crystal & case & theory & shortest bond length from Pt to hydroxide [Å] & longest bond length from Pt to hydroxide [Å] & bond length from Pt to water [Å] \\
\hline
aqueous [Pt(OH)2(H2O)2] & square planar, singlet & B3LYP-D4/C-PCM with no outer waters & 1.982 & 1.987 & 2.116 \\